First-principles data

Compound; System; Method; Remark; Isotropic ¹³⁹La hyperfine coupling a [MHz]; Axial ¹³⁹La hyperfine coupling b (A∥ = a + 2b) [MHz]
A-lanthanum oxide; V_O-H_i complex, charge -3, spin 1, on the O site with 4 La at a mean 2.39 Å, about C3v symmetry, nucleus: La with 6 O at 2.41 to 2.87 Å, 3.71 Å from the atom with the most spin; r²SCAN on HSE06 geometries; "hardly checked against measurements for such a metal; not fully relaxed; the orbital term is left out, and may be large; the isotropic part lacks core polarization"; -85.1; 2.62